We ran an optimally tuned hybrid with spin-orbit coupling on 12R-Cs2NaAlF6 and found that its computed Eg is 12.33 eV.
When Ba2CdS3 in Pnma is calculated with r2SCAN+rVV10, the mass density is 4.80 g/cm^3, the formation energy with respect to competing phases is -28 meV per atom and the E_coh per atom is 4.44 eV per atom.